r2SCAN predicts that a substitutional Cu impurity at the Ca site in scheelite-type calcium molybdenum oxide (1-in-4 replacement) has an a-axis length of 5.171 Å, a c-axis length of 11.48 Å, an avg. dopant–NN distance (8 neighbors) of 2.454 Å and a per-atom volume change ΔV/V0 of -1.498 %.

r2SCAN predicts that a substitutional Ga impurity at the Cd site (site 2 of 2) in InCd₂Sc₃O₈ (Cm, #8) (Ga doping level: 12.5%) has an a-axis length of 18.38 Å, a b-axis length of 3.433 Å, a c-axis length of 5.988 Å, an avg. dopant–NN distance (4 neighbors) of 1.874 Å and a per-atom volume change ΔV/V0 of -0.745 %.

r2SCAN gives Ti2RhSi2 (C2/m) an a-axis length of 9.739 Å, a b-axis length of 3.824 Å, a c-axis length of 9.006 Å, a theoretical density of 5.712 g cm⁻³, a mean nearest-neighbour distance of 2.441 Å and a conventional-cell β of 117.9 °.

r2SCAN gives a substitutional Se impurity at the P site in Pd₂BaPSb (Fmmm, #69) (1-in-6 replacement) an a-axis length of 6.530 Å, a b-axis length of 6.526 Å, a c-axis length of 21.08 Å, an avg. dopant–NN distance (4 neighbors) of 2.626 Å and a per-atom volume change ΔV/V0 of 1.016 %.

PBEsol gives a substitutional W impurity at the Fe site (4-fold site) in ferrosoferric oxide (Fd3̄m, #227) (1-in-12 replacement) an a-axis length of 8.473 Å, an avg. dopant–NN distance (4 neighbors) of 1.805 Å and a per-atom volume change ΔV/V0 of 16.75 %.

r2SCAN gives a substitutional Bi impurity at the Ag site in tetragonal AISe (1-in-8 replacement) an a-axis length of 6.289 Å, an avg. dopant–NN distance (4 neighbors) of 2.877 Å and a per-atom volume change ΔV/V0 of 3.680 %.

r2SCAN gives a substitutional P impurity at the O site in MoLuRa₂O₆ (I4/mmm, #139) (1-in-18 replacement) an a-axis length of 5.962 Å, a c-axis length of 8.712 Å, an avg. dopant–NN distance (2 neighbors) of 2.393 Å and a per-atom volume change ΔV/V0 of 4.280 %.

r2SCAN gives a substitutional Cd impurity at the Ag site (2-fold site) in silver antimony disulfide (P1̄, #2) (1-in-8 replacement) an a-axis length of 4.655 Å, a b-axis length of 6.776 Å, a c-axis length of 13.36 Å, an avg. dopant–NN distance (2 neighbors) of 2.458 Å and a per-atom volume change ΔV/V0 of 0.124 %.

r2SCAN predicts that a substitutional Au impurity at the Ti site in AlTi₃C (C2/m, #12) (1-in-21 replacement) has an a-axis length of 5.899 Å, a b-axis length of 5.900 Å, a c-axis length of 4.175 Å, an avg. dopant–NN distance (2 neighbors) of 2.121 Å and a per-atom volume change ΔV/V0 of 0.402 %.

r2SCAN predicts that a substitutional C impurity at the N site (site 4 of 4) in InScY₆N₈ (P2/m, #10) (C doping level: 6.25%) has an a-axis length of 5.939 Å, a b-axis length of 3.422 Å, a c-axis length of 11.29 Å, an avg. dopant–NN distance (6 neighbors) of 2.467 Å and a per-atom volume change ΔV/V0 of 0.774 %.

r2SCAN predicts that AuPd₅ (C2/m, #12) has an a-axis length of 4.829 Å, a b-axis length of 8.357 Å and a c-axis length of 4.838 Å.

PBEsol predicts that a substitutional Zn impurity at the Cu site in ZrMnCu₂S₄ (Fmm2, #42) (1-in-8 replacement) has an a-axis length of 7.616 Å, a b-axis length of 7.611 Å, a c-axis length of 10.76 Å, an avg. dopant–NN distance (4 neighbors) of 2.324 Å and a per-atom volume change ΔV/V0 of 0.424 %.

r2SCAN predicts that a substitutional Cl impurity at the O site (site 2 of 3) in monoclinic double perovskite NbScSr₂O₆ (1-in-24 replacement) (remark: doubtful: the cells may differ in a second way, such as a distortion that only some of them made, so their differences needn't come from the stated change) has an a-axis length of 5.792 Å, a b-axis length of 5.774 Å, a c-axis length of 9.966 Å, an avg. dopant–NN distance (2 neighbors) of 2.428 Å and a per-atom volume change ΔV/V0 of 2.883 %.

HSE06 gives a substitutional F impurity at the O site (site 1 of 4) in ZrPbSc₂O₆ (Pmn2₁, #31) (1-in-24 replacement) an a-axis length of 7.845 Å, a b-axis length of 5.818 Å, a c-axis length of 5.488 Å, an avg. dopant–NN distance (3 neighbors) of 2.293 Å and a per-atom volume change ΔV/V0 of 0.469 %.

r2SCAN predicts that P substituting for N (site 1 of 2) in Ti8N3O (C2/m) (1 in 9) has an a-axis length of 9.586 Å, a b-axis length of 6.038 Å, a c-axis length of 7.102 Å, an avg. dopant–NN distance (6 neighbors) of 2.299 Å and a per-atom volume change ΔV/V0 of 2.954 %.

r2SCAN predicts that ZnNiPtHf (I4̄m2, #119) has an a-axis length of 3.982 Å and a c-axis length of 7.485 Å.